Computed values

| Compound | Symmetry | Functional | c44 [GPa] | Poisson's ratio (Voigt–Reuss–Hill average) | v_L (polycrystal) [km/s] | Transverse sound velocity v_t of the polycrystalline aggregate [km/s] | θ_D^el [K] |
|---|---|---|---|---|---|---|---|
| Ca2NiAuN | P4/mmm | SevenNet-l3i5 (machine-learned potential) | 21.73 | 0.302 | 4.051 | 2.157 | 269.9 |
| MgLa2SiO6 | R-3 | MACE-MPA-0 (machine-learned potential) | 89.39 | 0.280 | 6.774 | 3.748 | 553.8 |
| LiInS2 | P-3m1 | SevenNet-0 (machine-learned potential) | 7.08 | 0.333 | 3.911 | 1.957 | 243.3 |
| TlPF6 | R-3 | PET-MAD-S 1.6 (machine-learned potential) | 3.59 | 0.330 | 2.525 | 1.273 | 174.8 |